Within SevenNet-l3i5 (machine-learned potential), the (100) surface of TaMoGe2Si2 [C2/m] (12.2 Å film) is found to have a surface energy per unit area of 0.90 J/m^2.